Computed values

ligand-exchange reaction SiH3N(CH3)2(g) + Zn(C2H5)2(g) → SiH2(CH2CH3)(N(CH3)2)(g) + ZnH(C2H5)(g) | r²SCAN-D4//ωB97X-D3(BJ) (remark: not checked against measurements) | enthalpy barrier at 298 K with respect to the free reactants on the singlet potential energy surface 74.1 kJ/mol
Si DB with N_2O backbonding near the Si4O5N2/Si(001) interface, 4.1 Å into the amorphous Si4O5N2 from interface 1, total charge 0, reaction: Si-F + H2O → Si-OH + HF | r2SCAN (remark: one path at one site in one model; an end point may not be fully relaxed; the path dips below its end; the products have a lower arrangement; not checked against measurements) | Ea,rev 0.86 eV | ΔE = E_final − E_initial 0.87 eV
the reaction AlH(CH3)2Br* → AlH(CH3)Br* + CH3* on Al/Sc-terminated Al3Sc(111) | harmonic transition-state theory on r²SCAN+rVV10//rev-vdW-DF2 (remark: the same calculation in rev-vdW-DF2 missed its lab check on barriers; only an estimate, as no saddle converged; further bonds break past the saddle) | log10 k_fwd (s⁻¹) at 200 °C 2.0 | log10 k_fwd (s⁻¹) at 300 °C 3.7 | log10 k_fwd (s⁻¹) at 400 °C 5.0 | log10 of the reverse rate constant in s⁻¹ at 300 °C, per site at unit coverages 3.3
Cl_O in low-density a-InGaZnO4 (4.75 g/cm³), charge +1, as a chloride ion, with Cl bonded to Ga at 2.33 Å, Zn at 2.41 Å, In at 2.68 Å, In at 2.86 Å | r2SCAN (remark: a learned potential made the glass) | ω_max of the defect (harmonic, host fixed) 264 cm⁻¹ | Bader charge on that Cl atom -0.67 e
amorphous oxide of In and Zn in the atomic ratio 1:5, O atom (bonded to 1 In and 3 Zn; 3.65 Å from the defect) at interstitial H (charge +1; as a hydroxyl; nearest metals Zn at 2.4 Å, Zn at 2.5 Å, Zn at 2.5 Å, Zn at 2.6 Å and Zn at 2.7 Å) | HSE06 on r²SCAN geometries (remark: such values missed their lab check; a learned potential made the glass; includes a lasting rearrangement of the glass) | C_Q (e²qQ/h) of ¹⁷O -2.58 MHz
Hf0.5Zr0.5O2 (polar orthorhombic Pca2₁) doped with Er on 6.25% of the cation sublattice and charge-balanced by vacancies on 1.56% of O sites, (111) film, -2% biaxial strain, Hf15Zr15Er2O63 SQS cell, single domain, axis 1 = long axis, axis 3 ∥ P (fluorite reference) | r2SCAN (remark: not checked against measurements) | d33,f along the film normal -3.48 pm/V
CH3-functionalized a-SiO2 with 4.1 Si-CH3 sites per nm², C atom (in a molecule with no bond to the surface; bonded to N and 2 C; C-N 1.38 Å, C-C 1.40 to 1.41 Å) of intact adsorbed benzotriazole, surface concentration Γ = 0.69 nm⁻² | r²SCAN on r²SCAN+rVV10 geometries (remark: one small patch, and a learned potential made the glass) | Bader atomic charge q(C) in the electronic ground state 0.43 e | q_Bader(C) with the core hole (hole charge included) -0.85 e | increase in the adsorbate's Bader electron population with the core hole (an overestimate of the charge transfer) 0.07
gaseous W(CF3)Cl5⁺, doublet, cation of: pentachloro(trifluoromethyl)tungsten | ωB97X-D3(BJ) | Hirshfeld spin population on each Cl atom 0.03
an extra Ta atom in amorphous Ta4N, relaxed from the largest voids, mean over sites | RPBE on r²SCAN geometries (remark: not checked against measurements; a learned potential made the glass) | solution energy referenced to bulk Ta 0.24 eV
6.25 cat.% Al-doped ZrO2 in the m-phase (P21/c) with 1.56% of its O sites vacant for charge balance and the dopants progressively filling adjoining cation layers perpendicular to the b direction of the ferroelectric cell, Zr30Al2O63 supercell, cell shape and volume relaxed to zero stress | r2SCAN | average clamped static dielectric constant 19.7 | smallest principal component of the clamped static dielectric tensor 17.1 | middle eigenvalue of the static dielectric tensor at fixed strain 20.2 | highest principal component of the static clamped-strain permittivity 22.0
CTa in Fm-3m, No. 225, Ru_{C} center, chemical potentials bounded by the elemental phases or spontaneous vacancy formation, competing compounds not considered | r2SCAN (remark: not checked against measurements) | heat of solution of bulk ruthenium at the Ta-rich limit 4.93 eV | heat of solution of bulk ruthenium at the C-rich limit 5.56 eV
interstitial H near the interface of Si3N4 on Si(001), 0.3 Å into the Si from interface 2, bonded to 1 N at charge +1, bonded to 1 Si at charge -1 | HSE06 (remark: one site in one model; the H stays a proton, with its electrons on the stack's own atoms) | spin-only total magnetic moment of the supercell, charge state 0 1 μ_B | nearest-neighbour distance of the H atom (H–N), q = 0 1.014 Å | partial charge of the hydrogen atom from intrinsic atomic orbitals, charge state 0 0.30 e | largest local magnetic moment by Hirshfeld analysis, on Si, charge state 0 0.44 μ_B
O-site vacancy in amorphous quaternary In–Ga–Zn–O, In:Ga:Zn = 2:1:1, 171-atom supercell, sample 2, EF at the CBM, referenced to ½O2 | HSE06 (remark: a learned potential made the glass; not checked against measurements) | formation energy at the most stable site in charge state 0 2.58 eV
Ca-doped monoclinic Hf0.5Zr0.5O2 (P21/c) with Ca on 6.25% of cation sites and charge-compensating vacancies on 3.12% of O sites, fully relaxed, single Hf15Zr15Ca2O62 SQS | r²SCAN+rVV10 | effective CN of Ca 5.8 | average bond distance of Ca to its bonded neighbors 2.277 Å | effective CN of Hf 6.6 | average bond distance of Hf to its bonded neighbors 2.123 Å | effective CN of Zr 6.5 | average bond distance of Zr to its bonded neighbors 2.134 Å
(10-10) LaCl3 surface, reaction La(NH3)* + 3 Cl* → La vacancy + LaCl3(NH3)(g) at a top La atom (originally bonded to 8 Cl), A = 1.96 nm² per surface cell | ωB97M-V//r²SCAN+rVV10 (remark: not checked against measurements) | E_des of the etch product 5.41 eV
amorphous In-Ga-Zn oxide (In:Ga:Zn = 1:2:1), O atom (bonded to 2 In and 1 Ga; to 1 In, 1 Ga and 1 Zn without the defect; 2.47 Å from the defect) at interstitial H (charge -1; as a hydroxyl; nearest metals In at 2.6 Å, Ga at 2.6 Å, In at 2.6 Å, Ga at 2.9 Å and Ga at 3.3 Å) | r2SCAN (remark: not checked against measurements; a learned potential made the glass; metals trap two of the electrons, and in HSE06 such forms are almost never as stable as charge +1; includes a lasting rearrangement of the glass; without the cell's charged background, about 0.2 eV higher per unit of positive charge; with the core hole its sign may differ) | initial-state O 1s core-level shift (CLS) from the mean O binding energy in the defect-free film -0.72 eV | ΔEB(O 1s, initial state) with respect to the same site in the defect-free cell -0.71 eV